DFT results

We ran HSE06 hybrid DFT on an As interstitial in cubic In₂O₃ (q = +3) and found that its d_As–O (3 nearest O) is 1.80 Å and its arsenic–oxygen separation for the 4th to 6th closest neighbouring oxygen atoms is 2.69 Å.
We ran DFT (PBEsol) on an As dopant on a Hf site in monoclinic HfO₂ (q = -1) and found that its distance between As and its 4th closest O neighbour is 2.49 Å, its As–O stretching force constant for the 4th nearest O atom is -1.5 eV/Å², its distance between As and its 5th closest O neighbour is 2.49 Å, its As–O stretching force constant for the 5th nearest O atom is -0.9 eV/Å², its distance between As and its 6th closest O neighbour is 2.49 Å and its As–O stretching force constant for the 6th nearest O atom is -1.2 eV/Å².
When an As dopant on a Ga site in rhombohedral ZnInGaO₄ in R3m, #160 (ordered structure, neutral charge state) is calculated with HSE06 hybrid DFT, the d_As–O (2 nearest O) is 1.90 Å, the force constant k of the As–O stretch (2 nearest O atoms) is 8.1 eV/Å², the d(As–O) for the 3rd nearest O atom is 2.01 Å, the As–O stretching force constant for the 3rd nearest O atom is 1.3 eV/Å², the distance between As and its 4th closest O neighbour is 2.07 Å and the As–O stretching force constant for the 4th nearest O atom is -0.6 eV/Å².